180° domain wall of (010) orientation in HfO2 in its polar orthorhombic Pca2_1 structure, with the tetragonal pattern reversed and the polar layers in register, which is locally Pbca, strained across the polar axis by 0% along a and +1.5% along b | r²SCAN+rVV10 (remark: not checked against measurements) | DW energy: -23.4 mJ/m² | DW motion barrier, whole wall one step, O crossing the cation plane: 250.4 mJ/m² | wall polarization change ΔP, with oxygen crossing the cation layer: 136.8 μC cm⁻² | expansion normal to the domain wall: -3 pm
180° domain wall of (100) orientation in ZrO2 in its polar orthorhombic Pca2_1 structure, with the tetragonal pattern reversed and the polar layers in register, at -1% biaxial strain across the polar axis | PBEsol (remark: not checked against measurements) | DW energy: 190.9 mJ/m² | DW motion barrier, whole wall one step, O crossing the cation plane: 34.0 mJ/m² | wall polarization change ΔP, with oxygen crossing the cation layer: 131.0 μC cm⁻²
180° domain wall on the (11-20) plane in wurtzite AlN, armchair-type inversion domain boundary, (0001) biaxial strain +3% | PBEsol (remark: not checked against measurements) | DW energy: 247.4 mJ/m² | DW migration barrier (whole wall, one step): 196.6 mJ/m² | ΔP (across the wall): 237.9 μC cm⁻²
180° domain wall of (110) orientation in Hf0.5Zr0.5O2 in its polar orthorhombic Pca2_1 structure, with the tetragonal pattern kept and the polar layers shifted by half a cell, cations ordered in planes that alternate along c | PBEsol (remark: not checked against measurements) | DW energy: 371.4 mJ/m² | wall-migration barrier for the entire wall advancing one step, each O staying in its own cation tetrahedron: 28.1 mJ/m² | polarisation change across the wall, with oxygen remaining in its cation tetrahedron: 108.8 μC cm⁻²